First-principles data

hybrid DFT (HSE06) gives a two-dimensional crystal of cadmium bromide CdBr2 a theoretical minimum direct band gap of 4.644 eV.
DFT (PBE) gives SnGeSeTe in P4mm a volume per atom of 29.4 Å3/atom.
PET-MAD-S 1.6 (machine-learned potential) predicts that ZnHgSeTe in P3m1 has a bulk modulus of 47 GPa.
DFT (PBEsol) gives K2As2SnS6 in P-3 (+0.75% axial strain in the [11-20] direction) a strain averaged over the two transverse directions of -0.228 %.
DFT (PBE) gives the tungsten molybdenum oxide WMoO4 in P-3m1 (remark: doubtful: it includes the strain energy of another functional's geometry) a ΔEf of -1.94 eV per atom.
DFT (PBEsol) predicts that the rhenium molybdenum sulfide ReMoS6 in P4/mmm (at p = 4 GPa) has a lattice parameter along the a axis of 4.558 Å, a cell length c of 9.114 Å, a ρ of 4.161 g/cm^3, a mean nearest-neighbour (NN) spacing of 2.277 Å and an avg. NN distance at the Re site (6 neighbors) of 2.277 Å.
rVV10 predicts that Ti2PtPdSi4 in Pm (-1.2% biaxial strain in the (100) plane) has a near-Fermi-level density of states (DOS, window half-width ≈ 0.2 eV) of 0.492 states/eV per atom, a strain energy per atom of 1.373 meV/atom and a direction-averaged in-plane stress σip (positive for tension) of -0.818 GPa.
DFT (PBE) gives the Ti-Al compound TiAl in P-6m2 a lowest zone-center optical phonon frequency (negative if imaginary) of 178.7 cm-1.